Calculated properties

We ran DFT-PBE on orthorhombic Mg3Pd5 (space group Pbam) and found that its volume is 15.8 Å³ per atom. We ran DFT-PBE on cubic NiPtSi (space group F-43m) and found that its volume is 14.8 Å³ per atom.